Calculated properties

crystal; space group; case; theory; remark; result; experiment
MgPd₅P; P4/mmm; Cu_Mg defect, 1 in every 4 substituted; LDA; doubtful: it includes the strain energy of another functional's geometry; substitution energy 2.15 eV; -
MnP-type nickel monosilicide; -; -; PBE; -; formation energy -0.50 eV per atom; formation enthalpy -20.6 kcal/mol (298 K)
IrO2; P42/mnm; N substituting for O, 1 in 16; PBEsol; -; "lattice constant a 4.488 Å; lattice constant c 3.162 Å; mean distance from the doped site to its 3 nearest neighbours 1.923 Å; change in volume per atom 0.027 %"; -
BiSb7Te12; R3m; sheet, 2 layers; RPBE+D3; -; ionization potential 4.55 eV; -
Ga₂AlAsSb₂; -; slab model of the (010) surface, ~9 Å slab cut parallel to {100} of the tetragonal parent structure, with P occupying the outermost As sites; HSE06@PBE; -; electron affinity 3.75 eV; -
Al₆As₅P; Cm; -; PET-OMat-S (machine-learned potential); -; bulk modulus 70 GPa; -
CdI2-type hafnium diselenide; -; 2D sheet, number of layers: 4; CHGNet 0.3.0+D3(BJ) (machine-learned potential); -; cleavage energy 0.46 J/m²; -
TiAl2; Cmmm; (100) surface, 3.9 Å film; r²SCAN; -; theoretical band gap 0.00 eV; -